reaction NiCp(NO)* → Ni(NO)* + (Cp)* on Ni-terminated δ-Ni2Si(100) (axes b < a < c) precovered with 13.4 Si per nm², slab cell with a surface area of 1.05 nm² / rev-vdW-DF2 (remark: the barrier may be too high, as the path starts above the reactants' lowest state; the surface itself rearranges; DFT didn't follow the whole path) / Ni-C distance in the transition state (breaking bond) 2.07 Å / magnitude of the transition state's imaginary frequency (rigid slab) 61 cm-1 / net Bader charge on the adsorbate in the transition state -1.86 e / zero-point correction to the forward barrier -0.09 eV
bare Rh(111) surface, band of the up-and-down vibration of H bonded to three Rh (one mode per cell) at the reacting site before the step OMe* + H* → MeOH (earlier: MeOH dissociates at a bond to H), 1.0 nm² per periodic cell / rev-vdW-DF2 (remark: not checked against measurements) / infrared intensity (per cell, field normal to the surface) 0.2 km/mol
amorphous GaZnO_x (Ga/Zn = 2/1), O atom (bonded to 3 Ga and 1 Zn; 3.18 Å from the defect) at interstitial H (charge -1; as a hydroxyl; nearest metals Ga at 2.4 Å, Ga at 2.5 Å, Ga at 2.6 Å, Ga at 2.8 Å and Zn at 3.0 Å) / DFT-r2SCAN (remark: not checked against measurements; a learned potential made the glass; metals trap two of the electrons; includes a lasting rearrangement of the glass; without the cell's charged background, about 0.2 eV higher per unit of positive charge; with the core hole its sign may differ) / initial-state O 1s binding-energy shift (relative to its element's mean in the defect-free film) 0.74 eV / initial-state O 1s binding-energy shift (relative to the same atom without the defect) -0.46 eV
HCOOH on Br-precovered Mo(321) (6.3 Br/nm²), slab cell with a surface area of 1.11 nm² / rev-vdW-DF2 / net Bader charge on the adsorbate -1.01 e / work function change on adsorption -0.05 eV / highest harmonic wavenumber of the adsorbate 3199 cm-1